DFT results

Q: What does r2SCAN give for a (051)-oriented NiPd2 surface [Immm]?
A: The surface energy is 1.66 J/m2.

Task: estimate the r2SCAN result for Co3FeNi4Si4 [P6_3/mmc].
Answer: theoretical density 7.46 g/cc, E_hull (compound itself excluded from the hull) 135 meV atom⁻¹, crystal binding energy relative to isolated atoms 5.03 eV per atom and DOS at the Fermi level 0.54 per eV per atom